First-principles data

Compound; Space group; System; Method; Result
PbCdAg2S2Se2; Fmm2, #42; sheared by +3.6% between the [100] and [010] axes; MACE-MPA-0 (machine-learned potential); lowest q = 0 optical phonon frequency ν_opt (minus sign if imaginary) 32.78 cm-1
VMgO3; Cmcm, #63; biaxially strained by +1.6% in the (100) plane, cell otherwise fixed; PBEsol; lowest q = 0 optical phonon frequency ν_opt (minus sign if imaginary) 105.4 cm-1
TiZr3N; Pm-3m, #221; -; WC; lowest q = 0 optical phonon frequency ν_opt (minus sign if imaginary) 164.8 cm-1
CaHN; Pnma; -; r2SCAN; "lowest q = 0 optical phonon frequency ν_opt (minus sign if imaginary) 138.0 cm-1; mean electronic dielectric constant ε∞ 4.345; long-wavelength index of refraction (isotropic average) 2.085"
Ga2InN2As; Imm2, #44; (001) biaxial strain, ε = +0.75%; r2SCAN; lowest q = 0 optical phonon frequency ν_opt (minus sign if imaginary) 72.10 cm-1
Mg2Cd4TeSSe4; C2/m; -; r2SCAN; lowest q = 0 optical phonon frequency ν_opt (minus sign if imaginary) -27.44 cm-1
ZnAuTiMg; F-43m, #216; -; r2SCAN; lowest q = 0 optical phonon frequency ν_opt (minus sign if imaginary) 100.5 cm-1
Ca2RbCl5; Immm, #71; -; LDA; lowest q = 0 optical phonon frequency ν_opt (minus sign if imaginary) 54.22 cm-1